tetragonal LaVO4 in No. 141, +1% biaxial strain in the (100) plane | PET-OMat-S (machine-learned potential) | strain-induced change in total energy 2.429 meV per atom | mean in-plane stress σ_∥ (positive = tensile) 2.422 GPa
NdZnSbO in No. 129, +0.75% biaxial strain in the (001) plane | MACE-MPA-0 (machine-learned potential) | V/N 21.2 Å³ per atom